Computed values

Crystal, Space group, Functional, Result, experimental value
Pd2PtCu5, I4/mmm, DFT-r2SCAN, free-carrier plasma energy without interband screening 5.74 eV; minimum Drude plasma frequency over polarization directions 5.62 eV; LSPR quality factor −ε′/ε″ (λ = 633 nm) 0.65; solar absorptance α_s (opaque) 33 %; VLT (10 nm film) 27 %; spectral width of the hyperbolic regime 0.00 eV, -
Pd15Cu4In, P4/mmm, DFT-r2SCAN, free-carrier plasma energy without interband screening 4.76 eV; minimum Drude plasma frequency over polarization directions 4.32 eV; LSPR quality factor −ε′/ε″ (λ = 633 nm) 0.66; solar absorptance α_s (opaque) 28 %; VLT (10 nm film) 25 %; spectral width of the hyperbolic regime 0.00 eV, -
Pd5AuP, P4/mmm, DFT-r2SCAN, free-carrier plasma energy without interband screening 4.17 eV; minimum Drude plasma frequency over polarization directions 3.57 eV; LSPR quality factor −ε′/ε″ (λ = 633 nm) 0.26; solar absorptance α_s (opaque) 38 %; VLT (10 nm film) 27 %; spectral width of the hyperbolic regime 0.00 eV, -
Co2RuGaC, P4/mmm, DFT-r2SCAN, free-carrier plasma energy without interband screening 2.50 eV; minimum Drude plasma frequency over polarization directions 2.11 eV; lowest plasmon excitation energy 16.77 eV; solar absorptance α_s (opaque) 47 %; VLT (10 nm film) 23 %; spectral width of the hyperbolic regime 0.00 eV, -
LaRuGe3, I4mm, DFT-r2SCAN, free-carrier plasma energy without interband screening 3.96 eV; minimum Drude plasma frequency over polarization directions 3.46 eV; lowest plasmon excitation energy 15.55 eV; LSPR quality factor −ε′/ε″ (λ = 633 nm) 0.02; solar absorptance α_s (opaque) 45 %; VLT (10 nm film) 22 %, -
CaLaAgAu, F-43m, DFT-r2SCAN, free-carrier plasma energy without interband screening 4.55 eV; lowest plasmon excitation energy 11.11 eV; LSPR quality factor −ε′/ε″ (λ = 633 nm) 0.38; solar absorptance α_s (opaque) 41 %; VLT (10 nm film) 49 %; ⟨ε_2^inter⟩ (800–2500 nm) 26, -
Zr3Rh2Ir, Cmmm, DFT-r2SCAN, free-carrier plasma energy without interband screening 6.15 eV; minimum Drude plasma frequency over polarization directions 5.48 eV; lowest plasmon excitation energy 11.49 eV; LSPR quality factor −ε′/ε″ (λ = 633 nm) 0.47; solar absorptance α_s (opaque) 38 %; VLT (10 nm film) 45 %, -
ZrPdAl2, Cmcm, DFT-r2SCAN, free-carrier plasma energy without interband screening 3.91 eV; minimum Drude plasma frequency over polarization directions 3.54 eV; lowest plasmon excitation energy 15.78 eV; solar absorptance α_s (opaque) 46 %; VLT (10 nm film) 24 %; spectral width of the hyperbolic regime 0.00 eV, -
LiNiGa, P63/mmc, DFT-r2SCAN, free-carrier plasma energy without interband screening 6.67 eV; minimum Drude plasma frequency over polarization directions 6.60 eV; lowest plasmon excitation energy 14.16 eV; LSPR quality factor −ε′/ε″ (λ = 633 nm) 0.89; solar absorptance α_s (opaque) 32 %; VLT (10 nm film) 39 %, -
ScTiGa6, P4/mmm, DFT-r2SCAN, free-carrier plasma energy without interband screening 5.73 eV; minimum Drude plasma frequency over polarization directions 5.57 eV; lowest plasmon excitation energy 14.93 eV; solar absorptance α_s (opaque) 35 %; VLT (10 nm film) 14 %; spectral width of the hyperbolic regime 0.00 eV, -
Y4RuTe3, Cmmm, r2SCAN+rVV10, free-carrier plasma energy without interband screening 2.88 eV; minimum Drude plasma frequency over polarization directions 2.15 eV; lowest plasmon excitation energy 1.14 eV; optical transparency window width ΔE above the plasmon 0.00 eV; solar absorptance α_s (opaque) 63 %; VLT (10 nm film) 34 %, -
LaYAg2Sb4, P4mm, r2SCAN+rVV10, free-carrier plasma energy without interband screening 4.35 eV; minimum Drude plasma frequency over polarization directions 1.41 eV; lowest plasmon excitation energy 14.06 eV; solar absorptance α_s (opaque) 47 %; VLT (10 nm film) 28 %; spectral width of the hyperbolic regime 0.62 eV, -
Zr2NiGe2, C2/m, DFT-r2SCAN, free-carrier plasma energy without interband screening 2.68 eV; minimum Drude plasma frequency over polarization directions 2.55 eV; lowest plasmon excitation energy 17.76 eV; solar absorptance α_s (opaque) 48 %; VLT (10 nm film) 25 %; spectral width of the hyperbolic regime 0.00 eV, -
La4Ir2Ag, R-3m, r2SCAN+rVV10, free-carrier plasma energy without interband screening 2.92 eV; minimum Drude plasma frequency over polarization directions 2.65 eV; lowest plasmon excitation energy 11.53 eV; LSPR quality factor −ε′/ε″ (λ = 633 nm) 0.31; solar absorptance α_s (opaque) 45 %; VLT (10 nm film) 40 %, -
Rh (rhodium), P63/mmc, DFT-r2SCAN, free-carrier plasma energy without interband screening 8.33 eV; lowest plasmon excitation energy 9.25 eV; LSPR quality factor −ε′/ε″ (λ = 633 nm) 0.95; solar absorptance α_s (opaque) 17 %; VLT (10 nm film) 10 %; spectral width of the hyperbolic regime 0.00 eV, "Rh (Fm-3m): plasma energy 5.19 eV (from infrared Drude fit, optical)"
BaRhBiSb, P4/nmm, r2SCAN+rVV10, free-carrier plasma energy without interband screening 4.93 eV; minimum Drude plasma frequency over polarization directions 1.04 eV; lowest plasmon excitation energy 12.07 eV; LSPR quality factor −ε′/ε″ (λ = 633 nm) 0.49; solar absorptance α_s (opaque) 43 %; VLT (10 nm film) 48 %, -
AgCu2SnTe4, I-42m, r2SCAN+rVV10, free-carrier plasma energy without interband screening 2.99 eV; lowest plasmon excitation energy 14.45 eV; solar absorptance α_s (opaque) 67 %; VLT (10 nm film) 61 %; spectral width of the hyperbolic regime 0.00 eV; ⟨ε_2^inter⟩ (800–2500 nm) 8.2, -
SnSbAs, Imm2, r2SCAN+rVV10, free-carrier plasma energy without interband screening 6.70 eV; minimum Drude plasma frequency over polarization directions 2.24 eV; lowest plasmon excitation energy 15.77 eV; LSPR quality factor −ε′/ε″ (λ = 633 nm) 0.51; solar absorptance α_s (opaque) 28 %; VLT (10 nm film) 16 %, -
LaMg2Rh2, I4/mmm, DFT-r2SCAN, free-carrier plasma energy without interband screening 4.18 eV; minimum Drude plasma frequency over polarization directions 3.59 eV; lowest plasmon excitation energy 9.75 eV; LSPR quality factor −ε′/ε″ (λ = 633 nm) 0.06; solar absorptance α_s (opaque) 41 %; VLT (10 nm film) 23 %, -
Mg12PtIn3, P4/mmm, DFT-r2SCAN, free-carrier plasma energy without interband screening 6.54 eV; minimum Drude plasma frequency over polarization directions 5.95 eV; lowest plasmon excitation energy 11.94 eV; LSPR quality factor −ε′/ε″ (λ = 633 nm) 1.9; solar absorptance α_s (opaque) 17 %; VLT (10 nm film) 23 %, -
HfTiSi, P-62m, DFT-r2SCAN, free-carrier plasma energy without interband screening 2.79 eV; minimum Drude plasma frequency over polarization directions 1.90 eV; lowest plasmon excitation energy 18.42 eV; LSPR quality factor −ε′/ε″ (λ = 633 nm) 0.11; solar absorptance α_s (opaque) 45 %; VLT (10 nm film) 30 %, -
Ca3Ag2Zn9, Immm, DFT-r2SCAN, free-carrier plasma energy without interband screening 4.76 eV; minimum Drude plasma frequency over polarization directions 4.35 eV; lowest plasmon excitation energy 10.78 eV; LSPR quality factor −ε′/ε″ (λ = 633 nm) 1.1; solar absorptance α_s (opaque) 27 %; VLT (10 nm film) 28 %, -
Ni4IrPt4, I4/mmm, DFT-r2SCAN, free-carrier plasma energy without interband screening 5.36 eV; minimum Drude plasma frequency over polarization directions 5.30 eV; LSPR quality factor −ε′/ε″ (λ = 633 nm) 0.62; solar absorptance α_s (opaque) 27 %; VLT (10 nm film) 16 %; spectral width of the hyperbolic regime 0.00 eV, -
HfNb4Sb4, I4/m, DFT-r2SCAN, free-carrier plasma energy without interband screening 2.71 eV; minimum Drude plasma frequency over polarization directions 2.15 eV; lowest plasmon excitation energy 18.47 eV; solar absorptance α_s (opaque) 47 %; VLT (10 nm film) 26 %; spectral width of the hyperbolic regime 0.00 eV, -
Sc2RhGa8, P4/mmm, DFT-r2SCAN, free-carrier plasma energy without interband screening 5.21 eV; minimum Drude plasma frequency over polarization directions 4.12 eV; lowest plasmon excitation energy 14.76 eV; LSPR quality factor −ε′/ε″ (λ = 633 nm) 0.07; solar absorptance α_s (opaque) 36 %; VLT (10 nm film) 15 %, -
CaLa2Cu4Si4, Immm, DFT-r2SCAN, free-carrier plasma energy without interband screening 3.20 eV; minimum Drude plasma frequency over polarization directions 2.26 eV; lowest plasmon excitation energy 14.32 eV; LSPR quality factor −ε′/ε″ (λ = 633 nm) 0.06; solar absorptance α_s (opaque) 48 %; VLT (10 nm film) 36 %, -
Sc3Cu4Ga4, Immm, DFT-r2SCAN, free-carrier plasma energy without interband screening 3.90 eV; minimum Drude plasma frequency over polarization directions 3.67 eV; lowest plasmon excitation energy 14.33 eV; LSPR quality factor −ε′/ε″ (λ = 633 nm) 0.17; solar absorptance α_s (opaque) 41 %; VLT (10 nm film) 28 %, -
Y2Pd4ZnSn3, P-4m2, DFT-r2SCAN, free-carrier plasma energy without interband screening 4.45 eV; minimum Drude plasma frequency over polarization directions 3.25 eV; lowest plasmon excitation energy 12.93 eV; LSPR quality factor −ε′/ε″ (λ = 633 nm) 0.58; solar absorptance α_s (opaque) 38 %; VLT (10 nm film) 44 %, -
Ba2Zn7Ga, P-4m2, DFT-r2SCAN, free-carrier plasma energy without interband screening 4.39 eV; minimum Drude plasma frequency over polarization directions 3.39 eV; lowest plasmon excitation energy 10.23 eV; LSPR quality factor −ε′/ε″ (λ = 633 nm) 0.57; solar absorptance α_s (opaque) 34 %; VLT (10 nm film) 26 %, -
La2RhGe, Amm2, DFT-r2SCAN, free-carrier plasma energy without interband screening 3.11 eV; minimum Drude plasma frequency over polarization directions 2.15 eV; lowest plasmon excitation energy 12.60 eV; solar absorptance α_s (opaque) 45 %; VLT (10 nm film) 24 %; spectral width of the hyperbolic regime 0.00 eV, -
Y2Ru3Ge, R-3m, DFT-r2SCAN, free-carrier plasma energy without interband screening 3.68 eV; minimum Drude plasma frequency over polarization directions 3.55 eV; lowest plasmon excitation energy 15.41 eV; LSPR quality factor −ε′/ε″ (λ = 633 nm) 0.39; solar absorptance α_s (opaque) 36 %; VLT (10 nm film) 24 %, -
LaCuAu3, Cmcm, DFT-r2SCAN, free-carrier plasma energy without interband screening 4.30 eV; minimum Drude plasma frequency over polarization directions 4.13 eV; lowest plasmon excitation energy 10.15 eV; LSPR quality factor −ε′/ε″ (λ = 633 nm) 0.32; solar absorptance α_s (opaque) 38 %; VLT (10 nm film) 34 %, -